DFT results

| compound | space group | theory | result |
|---|---|---|---|
| Lu2O2Se | P-3m1, no. 164 | r2SCAN+D3(BJ) | computed smallest direct gap 2.607 eV |
| AuPt | Pm-3m, no. 221 | DFT (PBE) | bulk modulus 186 GPa |